We ran HISS on V_O with added H near the a-HfO2/a-SiO2 interface (5.5 Å deep in a-SiO2, measured from interface 1) (remark: one site in one model; a metastable level in HSE06; the passivant doesn't stay bonded at the defect; its depth differs with its charge; the same calculation in HSE06 missed its lab check) and found that its transition level above valence band of amorphous HfO2 (0/-1) is 3.59 eV.